Task: estimate the DFT (r2SCAN) result for Ba2ZrF8 (space group Pnma) (remark: without LO-TO splitting).
Answer: maximum zone-center phonon frequency (no LO-TO splitting) 529 1/cm

Task: estimate the DFT (r2SCAN) result for MgSn(PO4)2 (space group C2/m).
Answer: wavenumber ν̃ of the most intense IR line 909 1/cm, band strength A of the most intense IR absorption 2334 km/mol, total IR intensity 8716 km/mol and highest polar LO phonon frequency 1283 1/cm

Task: estimate the DFT (r2SCAN) result for YAlS3 (space group Pnma).
Answer: average phonon frequency of the Y atoms 138 1/cm, average phonon frequency of the Al atoms 257 1/cm and average phonon frequency of the S atoms 247 1/cm

Q: What does r2SCAN+rVV10 and r2SCAN give for spinel Y2CdSe4?
A: The electron Fröhlich parameter α_e is 0.861, the polaron binding energy for electrons is 23 meV, the electron polaron mass is 0.24 m₀, the dimensionless Fröhlich hole–phonon coupling constant is 1.68, the polaron binding energy for holes is 45 meV and the polaron-renormalised hole mass is 1.3 m₀.

Task: estimate the DFT (r2SCAN) result for Ca3FeN3 (space group P63/m) (at 600 K).
Answer: phonon frequency at which cumulative κ_lat reaches 50% of the total 75 1/cm and phonon frequency at which cumulative κ_lat reaches 90% of the total 184 1/cm

Task: estimate the r2SCAN+rVV10 result for HgCd3Se4 (space group P-43m).
Answer: average phonon frequency of the Hg atoms 58 1/cm, average phonon frequency of the Cd atoms 99 1/cm and average phonon frequency of the Se atoms 148 1/cm

Task: estimate the DFT (r2SCAN) result for BaMnP2S8 (space group P-3).
Answer: vibrational free energy at 50 K 44 meV atom⁻¹, vibrational free energy at 100 K 41 meV atom⁻¹, vibrational free energy at 200 K 26 meV atom⁻¹, vibrational free energy at 298 K 1 meV atom⁻¹, vibrational free energy at 600 K -115 meV atom⁻¹ and vibrational free energy at 1000 K -328 meV atom⁻¹

Task: estimate the r2SCAN+U and HSE06 result for FeGeSbO6 (space group P4_2nm).
Answer: static dielectric constant κ 14.1